Computed values

Q: What does r2SCAN meta-GGA give for B2Al4AsSb5 in P3m1 (+2.25% shear strain between [0001] and [1-100])?
A: The E(ε) − E(0) is 1.322 meV atom⁻¹ and the shear stress component is 0.776 GPa.